First-principles data

The band of the torsion of CH3 bonded to N (mixed with the skeletal bend at Si bonded to two C, N and O; skeletal bend at Si bonded to four O; 2 modes per cell) at the reacting site after the step O-H* + SiMe3(NMe2) → O-SiMe2(NMe2)* + CH4 on amorphous SiO2 with 4.1 OH per nm² (1.5 nm² cell) was studied in r2SCAN+rVV10 (remark: such values missed their lab check in r2SCAN+rVV10; one small patch, and a learned potential made the glass; noisy force constants; the product may have lower forms; less sure, as it couples to atoms that were held), where its harmonic wavenumber of the band's lowest mode equals 301 cm-1 and its harmonic wavenumber of the band's highest mode equals 332 cm-1.